DFT results

| crystal | case | method | remark | result |
|---|---|---|---|---|
| antiferrodistortive strontium titanate | defect pair of an Al atom occupying a Ti lattice site and an interstitial H atom (Al(Ti)–H(i)), charge 0, C1 but nearly Cs symmetry, local vibrational mode: the 2nd highest of 3, a bend or wag of H across its bond to O | r²SCAN | the perfect host has unstable modes in r2SCAN | mode kinetic energy fraction on the defect H 0.97; angle between the c axis and the displacement of the defect H atom 89 deg |
| gas-phase proton-transfer reaction Ru(CH3O)F4 + CH3OH → Ru(CH3O)2F3 + HF | - | ωB97X-D3(BJ) | spin-contaminated | entropy of activation at 298 K with respect to the free reactants (doublet channel, 1 bar standard state) -185.5 J/(mol K); zero-point energy correction to the activation enthalpy from separated reactants (doublet pathway) -2.8 kJ/mol |
| gas-phase dissociation LaH(tBu)2 → LaH(tBu) + tBu | - | r²SCAN-D4//ωB97X-D3(BJ) | not checked against measurements | bond dissociation energy D_0 2.19 eV |
| polar Pca2_1 ZrO2(001) slab between the (110) faces of two tungsten electrodes shorted together | 8 cation planes thick, bcc W strained to fit the film, abrupt single-domain model, polarization counted from cubic fluorite, with 1/2 O removed and 1/2 F added for each outermost cation at its top interface, polarized away from the top interface | LDA on r²SCAN+rVV10 geometries | not checked against measurements; includes any change in the interface's reconstruction | energy change from the stoichiometric interface (relative to O2 and F2 at 0 K, uncorrected) 0.55 eV per O replaced |